Simulation summary

Nd4Ti7O20 (P2/c) was studied in DFT-r2SCAN (remark: 4f moments left out), where its net magnetic moment μ equals 0.00 μB/atom.
Within DFT-HSE06, rhombohedral Sr4O3(O2) (R-3m) is found to have a calculated minimum direct band gap of 0.72 eV.